Simulation summary

1. Si<sub>0.75</sub>Ge<sub>0.25</sub>(001) 2×1, H-covered, strained to Si, −1.0%, reaction Ge2H6(g) + H* → GeH3* + GeH4(g) (exchange with a surface group; the molecule's Ge atom gives one of its own H atoms to the leaving group, and takes the surface's) at a surface Si atom, surface supercell of 2.36 nm²: r²SCAN+rVV10 (remark: one random arrangement of the alloy) zero-point correction to the adsorption energy before reaction 0.03 eV, zero-point correction to the reaction energy (from the separated reactants to the separated products) -0.02 eV
2. polar o-ZrO<sub>2</sub> with 3.12% of the cations replaced by Ba and 1.56% of the O sites left vacant as compensation, unstressed, one Zr<sub>31</sub>BaO<sub>63</sub> SQS, +P to −P along the lowest unconstrained path located, 32 f.u. switched: DFT (LDA) (remark: not checked against measurements) switching barrier 43.3 meV per formula unit
3. gas-phase dissociation HfCl3(Me-amd)⁻ → HfCl3⁻ + Me-amd, Me-amd: N,N'-dimethylacetamidinato: ωB97M-V//ωB97X-D3(BJ) (remark: not checked against measurements) dissociation energy at 0 K 4.36 eV
4. SiHCl<sub>3</sub> adsorbed on the clean m-ZrO<sub>2</sub>(-111) surface, coverage 0.75 per nm², reacted: split into SiHCl2 (on O and Zr) and Cl (on Zr), 1 Si-Cl bond opened: ωB97M-V//r²SCAN+rVV10 (remark: not checked against measurements; other products may be lower) reactive adsorption energy from the gas (negative if exothermic) -3.10 eV
5. amorphous InGaZnO4 (cooled at 270 K/ps), O atom (bonded to 1 In and 3 Zn at 1.90 to 2.27 Å), defect-free, quenched sample 3: DFT-r2SCAN (remark: such values missed their lab check; a learned potential made the glass) quadrupole coupling C_Q of ¹⁷O 1.42 MHz, field-gradient asymmetry η 0.62
6. clean AlAs(110), reaction AsH3(g) → AsH2* + H* (dissociative adsorption; AsH2 goes to the Al atom and H to the As atom) at two bonded surface atoms (bare Al and bare As), 1.36 nm² cell: r²SCAN+rVV10 (remark: this method missed its lab check on barriers; a higher saddle may lie on the way) activation barrier (from the adsorbed state) 1.11 eV, transition-state energy (relative to the separated reactants) 0.29 eV, reverse barrier 0.55 eV
7. gaseous CaBr, name: calcium monobromide: binary-encounter-Bethe (BEB) theory on Hartree-Fock orbitals with an ωB97M-V threshold (remark: not checked against measurements) electron-impact ionization rate coefficient (Maxwellian electrons, kT = 2 eV) 2.8e-15 m³/s, electron-impact ionization rate coefficient (Maxwellian electrons, kT = 3 eV) 1.1e-14 m³/s, electron-impact ionization rate coefficient (Maxwellian electrons, kT = 5 eV) 3.7e-14 m³/s, electron-impact ionization rate coefficient (Maxwellian electrons, kT = 10 eV) 1.1e-13 m³/s
8. free-standing (10-11) film of 8 cation layers cut from hexagonal (P-3m1) La2O3, 3.9 x 3.9 x 6.1 Å reference cell for hkl, uncovered surfaces: one-shot HSE06 on r²SCAN+rVV10 orbitals and geometries (remark: not checked against measurements; the k-mesh can miss a band edge) ionisation energy (mean of both faces) 3.08 eV, electron affinity (mean of both faces) 0.86 eV, calculated band gap (counting any surface states) 2.2 eV
9. In_4 cluster on the bare (0001) surface of θ-TaN with Ta as the outermost layer, lowest-energy structure found, unreacted with the surface: RPBE (remark: the same calculation in r2SCAN+rVV10 missed its lab check; a larger cell may hold a lower, longer shape) binding energy per atom against isolated adatoms (positive if bound) 0.22 eV, energy to detach one atom as an isolated adatom 0.32 eV, binding energy per atom against free atoms (positive if bound) 2.87 eV, energy to split into adsorbed clusters of 2 and 2 atoms 0.54 eV
10. dissociation of adsorbed Al(CH<sub>3</sub>)<sub>2</sub>BrCl into adsorbed Al(CH<sub>3</sub>)<sub>2</sub>Cl and Br on the Al/Sc-terminated Al<sub>3</sub>Sc(111) surface: RPBE//rev-vdW-DF2 (remark: this method puts whole depositions too far uphill) reaction energy (each species adsorbed separately) -0.31 eV
11. Al6Re [Cmcm]: DFT-PBEsol (remark: not checked against measurements) ballistic conductance per area (across the (111) plane) 0.255 ×10¹⁵ S/m², ballistic conductance per area (mean over all planes) 0.259 ×10¹⁵ S/m²
12. amorphous SiO<sub>2</sub> with 4.1 OH per 100 Å² of surface, reaction O-H* + CoCp2 → O-Co(C5H5)* + CpH (CoCp2 = bis(cyclopentadienyl)cobalt), supercell area 1.45 nm², p<sub>gas</sub> = 10 Pa: transition-state theory on r²SCAN+rVV10 (remark: this method missed its lab check on sticking probabilities; a spin crossing wasn't calculated; one patch of a glass that a learned potential made; other bonds change too; the slab has a lower form) Arrhenius activation energy of the reaction from the adsorbed state (250 °C) 0.81 eV, log10 of the prefactor of the reaction from the adsorbed state in s⁻¹ (250 °C) 12.1, log10 of the rate constant of the reaction from the adsorbed state in s⁻¹ (250 °C) 4.3, log10 of the reverse rate constant in s⁻¹ (250 °C) 7.6, log10 of the reaction probability per collision (250 °C) -5.3